First-principles data

According to MS2, orthorhombic Ge₇Si (Pmm2, orthorhombic) (biaxially strained by +3% in the (100) plane) has a strain energy of 21.35 meV/atom and an average in-plane stress (tensile positive) of 4.837 GPa. At the DFT (PBE) level, orthorhombic Ni₃Pd₂CoFe₂ (Pmm2, orthorhombic) shows a density of states within about 0.2 eV of the Fermi energy of 0.730 states/eV per atom, an electron spin polarization in an energy window around E_F of -60.01 % and a largest on-site spin moment of 3.050 Bohr magnetons. At the DFT (PBE) level, tetragonal hafnium titanate (I-4m2, tetragonal) (biaxially strained by -1.6% in the (001) plane) shows a volume of 12.7 Å³/atom. At the r²SCAN+D3(BJ) level, tetragonal SnMgO₂ (P4mm, tetragonal) shows an average electron effective mass of 0.50 m0. According to DFT (PBEsol), tetragonal Sn₃SrBa₂O₉ (P4/mmm, tetragonal) (biaxially strained by +3% in the (001) plane) has a calculated smallest direct gap of 1.061 eV. At the DFT (PBE) level, tetragonal SnCo₄P₈ (I4₁/a, tetragonal) shows a formation energy per atom of -0.10 eV per atom. At the DFT (PBE) level, rhombohedral aluminum carbide (biaxially strained by -3% in the (0001) plane) shows an a-axis lattice constant of 3.253 Å, a c of 25.35 Å, a D_calc of 3.086 g/cm³, an average nearest-neighbour interatomic distance of 1.948 Å, a d_min(C–first shell) of 1.912 Å and a d_max from C to its first coordination shell of 2.222 Å. Experimentally, unstrained Al4C3 (9R, R-3m) has a = 3.33, c = 24.89 Å (X-ray diffraction). Experimentally, unstrained Al4C3 (D71, R-3m) has a density of 2.95 g/cm³. According to RPBE, trigonal Mo₂HfN₃ (P-3m1, trigonal) has a density of states within about 0.4 eV of the Fermi energy of 0.361 states/eV per atom. According to DFT (PBEsol), rhombohedral lithium aluminum hexahydride (R-3, rhombohedral) (uniaxial strain ∥ [0001]: +2%) has a directionally averaged hole effective mass (harmonic mean) of 0.985 m0, a strain energy of 0.436 meV/atom and a uniaxial stress (tension positive) of 1.056 GPa. According to rev-vdW-DF2, Zr2SeTe3 (P3m1) has a D_calc of 6.102 g/cm³, an average nearest-neighbour interatomic distance of 2.850 Å, an a-axis lattice constant of 3.847 Å, a c of 13.68 Å and an avg. NN distance at the Zr site (6 neighbors) of 2.871 Å. At the GFN1-xTB (tight binding) level, WSSe (Cm) (+3% uniaxial strain along [010], other dimensions held) (remark: doubtful) shows an average electron effective mass of 0.64 m0. At the DFT (PBE) level, hexagonal Fe₃Li₂TeO₈ (P6₃mc, hexagonal) (biaxially strained by +1.5% in the (0001) plane) shows an electron spin polarization in an energy window around E_F of -40.54 %, a largest on-site spin moment of 3.844 Bohr magnetons, a strain energy of 2.200 meV/atom and an average in-plane stress (tensile positive) of 2.805 GPa.